Task: estimate the HLE17 result for rhombohedral magnesium hafnate [R-3] (remark: doubtful).
Answer: hole mass (harmonic mean over directions) 2.573 m_e

Q: What does AM05 give for tetragonal scheelite lutetium orthoniobate?
A: The hole mass (harmonic mean over directions) is 1.971 m_e.

Task: estimate the DFT-r2SCAN result for tetragonal Lu2NbVO8 [I-4] (remark: doubtful).
Answer: hole mass (harmonic mean over directions) 2.700 m_e

Q: What does r²SCAN+D4 give for tetragonal Sr5Se4Te [I4/m]?
A: The hole mass (harmonic mean over directions) is 0.458 m_e.

Task: estimate the r²SCAN+D3(BJ) result for trigonal Na2Be2SbAs [P-3m1] (2/2 SL).
Answer: hole mass (harmonic mean over directions) 0.308 m_e

Q: What does LDA (VWN) give for trigonal ScGaAlN3 [P-3m1]?
A: The hole mass (harmonic mean over directions) is 0.621 m_e.

Q: What does r²SCAN+SOC give for cubic Rb2PoCl6 [Fm-3m]?
A: The hole mass (harmonic mean over directions) is 2.151 m_e.

Task: estimate the DFT-r2SCAN result for monoclinic Ba2Y2O5 [C2/m] (remark: doubtful: two programs disagree under PBEsol).
Answer: hole mass (harmonic mean over directions) 1.375 m_e

Q: What does BLYP give for monoclinic HgTlInSnI4 [Cm] (remark: doubtful: it relaxed to a cell whose proportions differ from the given one's by over 8%)?
A: The hole mass (harmonic mean over directions) is 2.113 m_e.

Task: estimate the TASK result for tetragonal Na2ZnSnSe4 [I-42m].
Answer: hole mass (harmonic mean over directions) 1.490 m_e

Task: estimate the mBEEF result for NaLiS [F-43m] (remark: doubtful).
Answer: hole mass (harmonic mean over directions) 1.055 m_e

Task: estimate the DFT-HSE06 result for monoclinic Pb2Sn2Te2SSe [Cm] (remark: doubtful).
Answer: hole mass (harmonic mean over directions) 0.131 m_e

Task: estimate the PBEsol+D3 result for tetragonal SrCdF4 [I41/a] (remark: doubtful).
Answer: hole mass (harmonic mean over directions) 4.078 m_e

Q: What does LMBJ give for CuMgZnAlS4 [I-4] (remark: doubtful)?
A: The hole mass (harmonic mean over directions) is 2.555 m_e.

Task: estimate the DFT (LDA) result for H2Sb2ZrO6 [P-3m1] (remark: doubtful: it relaxed to a cell whose proportions differ from the given one's by over 8%).
Answer: hole mass (harmonic mean over directions) 1.993 m_e

Q: What does HLE16 give for rhombohedral CdSiF6 [R-3] (remark: doubtful)?
A: The hole mass (harmonic mean over directions) is 4.729 m_e.